| Compound | Space group | System | Functional | Remark | Result | lab value |
|---|---|---|---|---|---|---|
| TiRu2Al5 | P2/m | on the lattice of TiNi2Al5 | PBEsol | - | electronic density of states near the Fermi level (within about 0.2 eV) 0.724 states/eV per atom | - |
| La$_{5}$ZnPb$_{3}$ | P6$_{3}$/mcm, #193 | ε$_{biax}$ = +0.8% in the (0001) plane | PBEsol | - | average volume per atom 31.0 A^3/atom | - |
| V$_{2}$GaB | P6$_{3}$/mmc, #194 | lattice fixed to that of V$_{2}$GaC | PBEsol | - | single-crystal elastic constant C33 350.3 GPa; single-crystal elastic constant C44 169.5 GPa; isotropic Poisson ratio (VRH) 0.251; longitudinal sound velocity v$_{l}$ (polycrystalline) 7.596 km/s; transverse sound velocity v$_{t}$ of the polycrystalline aggregate 4.381 km/s; θ$_{D}$ from elastic constants 639.9 K | - |
| SrMnWO$_{6}$ | P312, #149 | - | PBEsol+SOC | - | largest on-site spin moment 2.697 Bohr magnetons; maximum magnitude of the site-projected orbital moment 0.023 Bohr magnetons | - |
| K$_{2}$H$_{4}$FeS$_{2}$O$_{10}$ | P$\bar{1}$, #2 | - | TASK | - | largest on-site spin moment 3.746 Bohr magnetons | - |
| NbCoNiAl | P42/mmc | - | r2SCAN | - | electronic density of states near the Fermi level (within about 0.4 eV) 0.497 states/eV per atom; spin polarization near the Fermi level -23.94 % | - |
| BiSbTe$_{3}$ | - | 2D sheet, uniaxially strained by +4% along a shortest lattice vector | PBEsol | - | EA 4.66 eV | - |
| CsPrS$_{2}$ | R$\bar{3}$m, #166 | - | HSE06 | - | electronic density of states near the Fermi level (within about 0.2 eV) 0.656 states/eV per atom; spin polarization near the Fermi level 100 %; largest on-site spin moment 2.031 Bohr magnetons | - |
| HfZr7B4N4 | Cm | - | r2SCAN | - | average volume per atom 12.8 A^3/atom | - |
| tetragonal indium monotelluride | I4/mcm, #140 | ε$_{biax}$ = -1.6% in the (100) plane | r2SCAN | - | lattice constant c 7.093 angstrom; D$_{calc}$ 6.157 g/cc; average nearest-neighbor distance ⟨d$_{NN}$⟩ 3.004 angstrom; d$_{min}$(Te–first shell) 2.823 angstrom; longest Te–X distance (X = first-shell neighbor) 2.823 angstrom; lattice strain perpendicular to the (100) planes 1.336 % | unstrained InTe (tetragonal, I4/mcm): a = 8.44, c = 7.2 Å, density = 6.29 g/cm³ |
| Mg2CdHgTe4 | I-4 | -3% biaxial strain in the (001) plane | r2SCAN | - | electron band mass 0.15 m₀ | - |
| WPtS$_{3}$Se | Pm, #6 | - | r²SCAN+rVV10 | - | reflectance at 589 nm 37.81 %; real refractive index (589 nm) 2.753; 589 nm extinction coefficient 1.903; real refractive index (193 nm) 1.930; 193 nm extinction coefficient 1.765 | - |
| Ba2MnNiAs2N | P1 | spins parallel | HSE06 | - | net magnetization 0.29 μ_B/atom | - |
| ZrCrSb | Pnma, #62 | -0.8% [010] uniaxial strain | HSE06 | - | theoretical bandgap energy 0.00 eV | - |
| Au$_{2}$Cu$_{3}$ | R$\bar{3}$m, #166 | - | PBEsol | - | average volume per atom 14.0 A^3/atom | - |
| Ca2MnSbO6 | C2/m | - | AK13 | not the ground state | electron band mass 1.34 m₀ | - |